{"formula": "intermetallic Ni6Mn5Fe", "sg": "C2/m, no. 12", "xc": "HSEsol", "remark": "doubtful: it includes the strain energy of another functional's geometry", "energy of mixing ΔE_mix (reference states: NiFe and NiMn, both in space group P2/m) [meV/atom]": 8.245}